DFT results

RPBE predicts that GeO5W (space group No. 6) (lattice parameters set to SnWO5 values) (remark: doubtful) has a density of states within about 0.2 eV of the Fermi energy of 0.053 states/eV per atom.
GGA-PBEsol gives Fe3Al (space group Fm-3m) a density of states within about 0.2 eV of the Fermi energy of 0.913 states/eV per atom, a mean carrier speed at the Fermi energy of 2.609 10⁵ m/s, a spin polarisation of the electronic states near the Fermi level of -49.79 % and a largest atomic spin magnetic moment of 2.397 μB. Experimentally, Fe3Al (Fm-3m) has an ordered moment of 2.14 μB (for Fe, Fe I site).
GGA-PBEsol predicts that Bi2MnFeO6 (space group R3) (-1% biaxial strain in the (0001) plane) has a density of states within about 0.2 eV of the Fermi energy of 0.396 states/eV per atom, a spin polarisation of the electronic states near the Fermi level of -97.56 %, a largest atomic spin magnetic moment of 3.465 μB, an energy difference ΔE with respect to the unstrained lattice of 2.089 meV per atom and a ⟨σ∥⟩ (tension positive) of -2.681 GPa.
revTPSS gives MoN2W (space group No. 164) a density of states within about 0.2 eV of the Fermi energy of 0.450 states/eV per atom and a mean carrier speed at the Fermi energy of 7.184 10⁵ m/s.
r2SCAN+rVV10 gives As2Cl2FeNb (space group No. 187) a density of states within about 0.2 eV of the Fermi energy of 0.547 states/eV per atom, a spin polarisation of the electronic states near the Fermi level of -18.25 % and a largest atomic spin magnetic moment of 2.206 μB.
GGA-PBE predicts that delta-NNb has a density of states within about 0.2 eV of the Fermi energy of 0.456 states/eV per atom and a mean carrier speed at the Fermi energy of 8.639 10⁵ m/s.
GGA-PBEsol gives PdSi2Zr (space group No. 11) (at 6 gigapascals) a density of states within about 0.2 eV of the Fermi energy of 0.270 states/eV per atom.
LDA gives N2NbZr (space group No. 187) a density of states within about 0.2 eV of the Fermi energy of 0.377 states/eV per atom.
GGA-PBEsol gives fcc Sn (uniaxial strain ∥ [111]: +2.4%) a density of states within about 0.2 eV of the Fermi energy of 0.530 states/eV per atom and a mean carrier speed at the Fermi energy of 14.90 10⁵ m/s.
GGA-PBEsol predicts that an isolated sheet of ClNW has a density of states within about 0.2 eV of the Fermi energy of 0.455 states/eV per atom.
revPBE gives an isolated sheet of ReSSe a density of states within about 0.2 eV of the Fermi energy of 0.557 states/eV per atom.
LDA (VWN) gives D023 HfAl3 (space group I4/mmm) (+3% biaxial strain in the (110) plane, other dimensions held) a density of states within about 0.2 eV of the Fermi energy of 0.286 states/eV per atom.
GGA-PBEsol gives Ba2NbO6Sb (space group No. 123) (remark: doubtful) a density of states within about 0.2 eV of the Fermi energy of 0.169 states/eV per atom.
GGA-PBE gives CoIrNiW (space group No. 47) a density of states within about 0.2 eV of the Fermi energy of 0.748 states/eV per atom and a mean carrier speed at the Fermi energy of 2.475 10⁵ m/s.
SCAN predicts that CoIrNi2Si4 (space group No. 6) has a density of states within about 0.2 eV of the Fermi energy of 0.326 states/eV per atom.
optB86b-vdW predicts that TiRu2Ir (space group P4/mmm) has a density of states within about 0.2 eV of the Fermi energy of 1.112 states/eV per atom and a mean carrier speed at the Fermi energy of 3.445 10⁵ m/s.
WC predicts that Mo2Rh3 (space group P-3m1) (at 10 GPa) has a density of states within about 0.2 eV of the Fermi energy of 1.260 states/eV per atom.
LAK gives CaFeMnP2 (space group No. 119) a density of states within about 0.2 eV of the Fermi energy of 0.794 states/eV per atom.
WC gives NZr (space group No. 194) ((0001) plane strained biaxially by -1.5%) a density of states within about 0.2 eV of the Fermi energy of 0.287 states/eV per atom.
GGA-PBE gives beta′-NbRu (at 6 gigapascals) a density of states within about 0.2 eV of the Fermi energy of 1.170 states/eV per atom and a mean carrier speed at the Fermi energy of 4.615 10⁵ m/s.
vdW-DF2 gives TiOsP (space group P-62m) (-3% biaxial strain in the (10-10) plane, other dimensions held) (remark: doubtful: the average over energy may be far from the value at the Fermi level itself, and can even change the other way) a density of states within about 0.2 eV of the Fermi energy of 0.747 states/eV per atom.
LDA predicts that NbO4Ti (space group No. 123) (uniaxial strain ∥ [001]: +1.6%) has a density of states within about 0.2 eV of the Fermi energy of 0.717 states/eV per atom, a spin polarisation of the electronic states near the Fermi level of 68.88 % and a largest atomic spin magnetic moment of 0.440 μB.
r²SCAN predicts that GePt (space group No. 198) has a density of states within about 0.2 eV of the Fermi energy of 0.289 states/eV per atom.
LDA (VWN) predicts that L12 Cu3Pd (space group No. 221) has a density of states within about 0.2 eV of the Fermi energy of 0.379 states/eV per atom.